Calculated properties

a Si dangling bond (backed by three O) near the interface of SiO2 on Si(110), 4.3 Å into the amorphous SiO2 from interface 2, total charge 0, reaction: Si-H + HF → Si-F + H2 by DFT-r2SCAN (remark: one path at one site in one model; the reactants have a lower arrangement; not checked against measurements) → IS energy vs. isolated neutral passivated site + HF(g) 0.00 eV